transition-state theory on ωB97M-V//r²SCAN+rVV10 predicts that the reaction Ru(C6H6)(chd) → Ru(C6H6)* + chd (Ru(C6H6)(chd) = (benzene)(1,3-cyclohexadiene)ruthenium) at a full inhibitor layer of bis(dimethylamino)dimethylsilane (bound by SiMe2(NMe2)2 + H* → SiC4H12N* + C2H7N; 2.1 per nm²) on a-SiO2 (4.1 OH/nm²) (1.45 nm² periodic slab, gas held at 10 Pa) (remark: not checked against measurements; from a constrained structure, not a true saddle; includes a rearrangement of the surface; one patch of a glass that a learned potential made; the constraint may raise the top; the products lie above the transition state; the slab has a lower form; with estimated vibrations) has a log10 of the site-normalised net rate (s⁻¹) at 150 °C, parallel reactions not considered of -34.4, a log10 of the site-normalised net rate (s⁻¹) at 250 °C, parallel reactions not considered of -27.1 and a log10 of the site-normalised net rate (s⁻¹) at 350 °C, parallel reactions not considered of -22.3.